Ba4ZnCd3O4S4 (Cm, monoclinic) by BLYP → mean electron mass 0.26 m_e
GaAl2AsSb2 (Cm, monoclinic) by rSCAN → mean electron mass 0.20 m_e
ScInS3 (P2_1/m, monoclinic), nanosheet, 2L by LDA → mean electron mass 0.65 m_e
MgCd3Ti4N8 (P1, triclinic) by GGA-PBEsol → mean electron mass 1.50 m_e
MgPbS2 (C2/m, monoclinic) by WC → mean electron mass 0.29 m_e
CaVAs2O8 (C2/m, monoclinic) by r²SCAN → mean electron mass 2.62 m_e
RbPt2Se2S (C2/m, monoclinic) by r²SCAN → mean electron mass 0.41 m_e
GeBiTe3 (P-31m, trigonal), nanosheet, 4L by r2SCAN+D3(BJ) (remark: doubtful) → mean electron mass 0.25 m_e